LiWO$_{3}$ (space group Cc) by r2SCAN+U → mean atomic volume 10.3 Å³/atom